Simulation summary

[GGA-PBEsol] GaAl3Os2 (C2, monoclinic): elastic-constant Debye temperature TD = 457.3 K, hole effective mass mh* harmonically averaged over directions = 0.185 mₑ